We ran r2SCAN on interstitial B at the coincidence interface of Si-terminated CoSi2(111) with Ti(0001) (most stable site, one solute atom per 0.86 nm², matched at 7:12 surface cells, rotated by 10.9°, Ti strained by -2.2% and -2.2%) (remark: an idealized interface, with no sites tried inside the Ti; the partner has distorted; the host has moments that may be an artifact; the interface was relaxed in a higher electronic state) and found that its shortest B-Ti distance from the solute is 2.19 Å, its shortest B-Si distance from the solute is 2.21 Å and its boron solute atomic volume from Voronoi analysis is 11.0 Å^3.